{"compound": "(111)-oriented silicon in which every top surface atom carries one H atom", "system": "etch step (*Si)GeI3 → *SiI + GeI2(g) (GeI2 leaving), computational cell spanning 1.15 nm² in the surface plane", "method": "r2SCAN+rVV10", "Si-I distance at the transition state (a bond that the reaction forms) [Å]": 3.02, "Ge-I distance at the transition state (a bond that the reaction breaks) [Å]": 2.70, "Ge-Si distance at the transition state (a bond that the reaction breaks) [Å]": 2.75}